First-principles data

| Formula | Method | E_vac − E_F [eV] |
|---|---|---|
| L21 Co2TiGe (331) surface | DFT (r2SCAN) | 3.93 |